the removal of SiH<sub>3</sub>O from gaseous SiCl(OSiH<sub>3</sub>) to leave SiCl was studied in B2GP-PLYP-D3(BJ)//ωB97X-D3(BJ) (remark: not checked against measurements), where its BDE at 0 K equals 5.53 eV. the gas-phase dissociation GeF(NH2) → GeF + NH2 was studied in B2GP-PLYP-D3(BJ)//ωB97X-D3(BJ) (remark: not checked against measurements), where its BDE at 0 K equals 3.87 eV. the gas-phase dissociation SiH2(NsBu2) → SiH(NsBu2) + H was studied in PBE0-D3(BJ)//ωB97X-D3(BJ) (remark: not checked against measurements), where its BDE at 0 K equals 2.21 eV. gas-phase SnHCl fragmenting into SnH and atomic chlorine was studied in CCSD(T)//ωB97X-D3(BJ) (remark: not checked against measurements), where its BDE at 0 K equals 3.81 eV. Within PBE0-D3(BJ)//ωB97X-D3(BJ), gas-phase ZrF<sub>3</sub> fragmenting into ZrF<sub>2</sub> and atomic fluorine (remark: not checked against measurements; a ground state's spin is unsure) is found to have a BDE at 0 K of 6.77 eV. the removal of NH<sub>2</sub> from gaseous TaCl<sub>3</sub>(NH<sub>2</sub>) to leave TaCl<sub>3</sub> was studied in B2GP-PLYP-D3(BJ)//ωB97X-D3(BJ) (remark: not checked against measurements; a ground state's spin is unsure), where its BDE at 0 K equals 4.10 eV. the gas-phase dissociation Ta(NtBu)(NH2)3 → Ta(NH2)3 + NtBu was studied in ωB97M-V//ωB97X-D3(BJ) (remark: not checked against measurements), where its BDE at 0 K equals 6.05 eV. Within PBE0-D3(BJ)//ωB97X-D3(BJ), the gas-phase dissociation InCl2(OEt) → InCl2 + OEt (remark: not checked against measurements; a structure keeps a stray imaginary mode) is found to have a BDE at 0 K of 2.67 eV. Within PBE0-D3(BJ)//ωB97X-D3(BJ), the gas-phase dissociation C7F8 → C6F5 + CF3 (parent molecule: octafluorotoluene) (remark: not checked against measurements) is found to have a BDE at 0 K of 4.41 eV. Within r2SCAN-D4//ωB97X-D3(BJ), the gas-phase dissociation As(vinyl)3 → As(vinyl)2 + C2H3 (remark: not checked against measurements) is found to have a BDE at 0 K of 2.52 eV. Within PBE0-D3(BJ)//ωB97X-D3(BJ), the gas-phase dissociation Ni(CO)2(NCMe) → Ni(CO)2 + MeCN (NCMe: acetonitrile) (remark: not checked against measurements) is found to have a BDE at 0 K of 1.01 eV. Within B2GP-PLYP-D3(BJ)//ωB97X-D3(BJ), the gas-phase dissociation TaCl(NMe2) → TaCl + NMe2 (remark: not checked against measurements; a ground state's spin is unsure; spin-contaminated) is found to have a BDE at 0 K of 4.40 eV. Within CCSD(T)//ωB97X-D3(BJ), the gas-phase dissociation AlH(OtBu) → AlH + OtBu (remark: not checked against measurements) is found to have a BDE at 0 K of 3.54 eV. Within B2GP-PLYP-D3(BJ)//ωB97X-D3(BJ), the gas-phase dissociation SiHFCl → SiHF + Cl (remark: not checked against measurements) is found to have a BDE at 0 K of 3.40 eV. Within ωB97M-V//ωB97X-D3(BJ), the gas-phase dissociation Hf(OMe)4(NCMe) → Hf(OMe)3(NCMe) + OCH3 (NCMe: acetonitrile) (remark: not checked against measurements) is found to have a BDE at 0 K of 4.30 eV. the gas-phase dissociation Si(NH2)(OMe)2 → Si(NH2)(OMe) + OCH3 was studied in ωB97M-V//ωB97X-D3(BJ) (remark: not checked against measurements), where its BDE at 0 K equals 2.58 eV.